Within r²SCAN+rVV10, the (110) surface of Ga3SiCN3 (Pmn21) is found to have a surface energy σ of 2.3 J/m².
InSiS3 (R-3) was studied in HSE06, where its calculated E_g^dir equals 2.96 eV, its calculated E_gap with SO coupling equals 2.49 eV, its ρ equals 3.24 g cm⁻³ and its decomposition energy (negative if stable) equals 43 meV/atom.
Within HSE06, C2La2Se (C2/c, No. 15) is found to have a ρ of 5.83 g cm⁻³ and a decomposition energy (negative if stable) of -48 meV/atom.
In31RhS32Te16 (P1, No. 1) was studied in r²SCAN+rVV10 (remark: the magnetic order is undecided), where its highest magnetic moment on any atom equals 0.90 μ_B, its μ_0M equals 0.01 T and its E(lowest non-FM order) − E(FM) equals 0.0 meV per magnetic atom.